Crystal & Space group & Method & Result \\
\hline
hexagonal KSTl & P6$_{3}$/mmc & DFT-r2SCAN & E$_{form}$ -0.75 eV per atom \\
orthorhombic Mg$_{6}$Pb$_{2}$Si & Immm & DFT-r2SCAN & crystallographic density D$_{x}$ 4.40 g/cm3; formation energy with respect to competing phases 13 meV atom⁻¹; cohesive energy of the solid 2.46 eV per atom \\